Simulation summary

## the reaction CH2CHCCH* + O* → CHCHCCH* + OH* on Ru(10-15)
r2SCAN+rVV10//rev-vdW-DF2 results
remark: the same calculation in rev-vdW-DF2 missed its lab check
E_act vs. separately adsorbed reactants: 1.55 eV

## NH3* + Br* -> NH2* + HBr* on Mo (321)
RPBE//rev-vdW-DF2 results
remark: only an estimate, as no saddle converged
E_act vs. separately adsorbed reactants: 1.59 eV